Computed values

Q: What does r²SCAN give for a (001) slab of Y4PdNi in C2/c (slab thickness = 10.2 Å)?
A: The specific surface energy is 1.05 J/m2.